First-principles data

* Ti₂TaNi₂Al₅ [P4/mbm], neutral antisite Ta on the Ni sublattice, periodic cell with 40 atoms: MS-B86bl density of states within about 0.4 eV of the Fermi level 0.598 states/eV per atom
* L12 PtCu₃, Na-on-Pt substitution, substituted fraction x = 1/8: DFT-PBEsol density of states within about 0.4 eV of the Fermi level 0.396 states/eV per atom
* LaPd [Pnma], Zr-on-La substitution, with 6.25% zirconium: TM density of states within about 0.4 eV of the Fermi level 0.775 states/eV per atom
* Ti₅VGa₆ [Immm]: DFT (LDA) density of states within about 0.4 eV of the Fermi level 0.702 states/eV per atom